Calculations on AlOBr in P21/c with r2SCAN+rVV10 yield a highest Γ-point phonon frequency without LO–TO splitting of 907 cm^-1, a Raman shift of the strongest line from 120 to 400 cm⁻¹ of 173 cm^-1, a differential Raman cross-section per unit volume of the most intense peak between 120 and 400 cm⁻¹ of 110.4 10⁻⁹ per cm and steradian, a Raman efficiency summed over all non-longitudinal modes between 120 and 400 cm⁻¹ of 195.1 10⁻⁹ per cm and steradian and an area of the dominant Raman band in the 120–400 cm⁻¹ window normalised to the whole-spectrum area of 37 %. With r2SCAN, we obtain for potassium hexafluoroarsenate (KAsF6) in R-3 a high-frequency dielectric constant of 1.97, a lowest optical phonon frequency ω_opt(Γ) of 65 cm^-1 and a wavenumber of the highest vibrational mode at the Brillouin zone center with TO–LO splitting of 734 cm^-1. Calculations on Hg3As4O12 in P-31m with r2SCAN, averaged at 300 K yield an average effective mass of holes of 1.14 m_0. Calculations on Ti3Cr3BP2 in P-62m with r2SCAN yield an enthalpy of formation of -0.82 eV per atom. With at 0 K, r2SCAN+rVV10, we obtain for K4S3Cl2 in Cmc21 a largest clamped electro-optic coefficient of 11.75 pm/V, a maximum clamped electro-optic figure of merit n³r of 66.3 pm/V and a maximum clamped electro-optic figure of merit n³r/ε (ε along the field) of 11.21 pm/V. Calculations on Mg4Al4Si3 in Immm with r2SCAN yield a solar absorptance αs (flat surface) of 24 %, a −ε′/ε″ (300 nm) of 2.16, a reflectance at 300 nm of 82 %, a visible light transmittance of a film 10 nm thick of 18 % and a polarised reflectance contrast ΔR at 300 nm of 14 points. Calculations on Hg2NbS2 in Cmc21 with r2SCAN+rVV10 yield an atomic volume of 22.1 Å³/atom. Calculations on RbScSi in P4/nmm with r2SCAN yield an enthalpy of formation of -0.34 eV per atom. Calculations on KNaTiO3 in C2/c with HSE06 yield a calculated bandgap of 5.47 eV. Calculations on Pb2(SeO3)F2 in Cm with HSE06 yield a calculated smallest direct band-gap energy Eg,dir of 4.52 eV. Calculations on Cs2LiAlCl6 in Fm-3m with r2SCAN+rVV10 yield a magnetic moment per atom of 0.00 μB per atom. Calculations on CaGeSiO5 in C2/c with a calculation of effective masses (r2SCAN on HSE06's structure, without spin-orbit coupling) yield a smallest principal effective mass of holes of 1.34 m_0, a hole effective mass in the heaviest direction of 22.48 m_0, an energy separation between the highest and second-highest valence bands at the VBM k-point of 0.47 eV, a minimum energy separation to the next conduction band for states near the CBM of 2.40 eV and a minimum VB1–VB2 splitting over states near the VBM of 0.16 eV.